We ran r²SCAN on nickel substituting for zinc in La₂Rh₄ZnGa₃ in P4̄m2 (1 of 4 replaced) and found that its density of states within about 0.4 eV of the Fermi level is 0.514 states/eV per atom.
When zinc substituting for titanium (6-fold site) in Ti₃C₂Si in P6₃/mmc (1 of 24 replaced) is calculated with r²SCAN, the density of states within about 0.4 eV of the Fermi level is 0.283 states/eV per atom.
We ran HSE12 on a neutral silver monovacancy in RuAg₂Zn₅ in Fmmm (supercell of 32 atoms) and found that its density of states within about 0.4 eV of the Fermi level is 0.234 states/eV per atom.
When a neutral tungsten monovacancy in TiWPt₂Si₄ in P4/mmm (supercell of 32 atoms) is calculated with HSE12s, the density of states within about 0.4 eV of the Fermi level is 0.380 states/eV per atom.
We ran GGA-PBEsol on nitrogen substituting for carbon (next to 4 Si) in HfWSi₂C₄ in P3m1 (1 of 16 replaced) and found that its density of states within about 0.4 eV of the Fermi level is 0.365 states/eV per atom.
When hafnium substituting for niobium in Ti₃Ta₄NbC₄ in P3m1 (1 of 4 replaced) is calculated with HSE12s, the density of states within about 0.4 eV of the Fermi level is 0.484 states/eV per atom.
We ran mBEEF on CaY3Al8 in R3m and found that its density of states within about 0.4 eV of the Fermi level is 0.488 states/eV per atom.
When silver substituting for palladium (12-fold site) in La₃Pd₅Si in C2/m (1 of 20 replaced) is calculated with GGA-PBEsol, the density of states within about 0.4 eV of the Fermi level is 0.524 states/eV per atom.